Simulation summary

At the optPBE-vdW level, ordered Si₀.₅Ge₀.₅C (Ama2, orthorhombic) (remark: doubtful: the cell and its end members may not have kept one structure) shows an energy of mixing from SiC and GeC in the Ama2 structure of 49.82 meV/atom.